Simulation summary

According to DFT-HSE06, Rb2AgRhI6 (space group Fm-3m, cubic) has a computed Eg^dir of 0.62 eV.

At the DFT-HSE06 level, Cs3ZnCl5 (space group I4/mcm, tetragonal) shows a computed Eg^dir of 5.79 eV.

According to DFT-HSE06, AgBi2S3Cl (space group P21/m) has a computed Eg^dir of 1.95 eV.

At the HSEsol level, NaZnSb (space group P6_3/mmc, hexagonal) shows a computed Eg^dir of 1.48 eV.